Calculated properties

hydroxyl-covered (1̄11) face of monoclinic-phase HfO₂ with 2.3 singly coordinated and 2.3 bridging OH species per nm², reaction O-H* + HfCl4 → O-HfCl3* + HCl at a full inhibitor layer of aniline (bound by aniline + OH* → C6H6N* + H2O; 4.6 per nm²), less one molecule per cell,, 1.31 nm² cell, gas at 10 Pa by transition-state theory on optB88-vdW//r²SCAN+rVV10 (remark: not checked against measurements; with estimated vibrations) => log10 of the rate constant of the reaction from the adsorbed state in s⁻¹ (250 °C) 3.1